| compound | case | theory | remark | c-axis longitudinal acoustic velocity with piezoelectric stiffening [km s⁻¹] |
|---|---|---|---|---|
| (Li, Hf)-codoped w-AlN with Li on 2.08% and Hf on 4.17% of cation sites | cell and ions relaxed to zero stress, single Al45Hf2LiN48 SQS cell | r2SCAN+rVV10 | - | 10.07 |
| wurtzite Zn0.67Mg0.33O doped with 8.33% Be on the cation sites | cell and ions relaxed to zero stress, single Zn28Mg16Be4O48 SQS cell | r2SCAN+rVV10 | not checked against measurements | 7.06 |